Computed values

crystal  space group  functional  remark  result
GaSb  -  DFT (LDA)  -  atomic volume 27.6 Å³/atom
TiSi$_2$  Fm$\bar{3}$m  MACE-MPA-0 (machine-learned potential)  doubtful: the cell is unstable against strain in DFT  elastic constant C$_{11}$ -16.87 GPa; elastic constant C$_{12}$ 104.6 GPa; elastic constant C$_{44}$ -113.9 GPa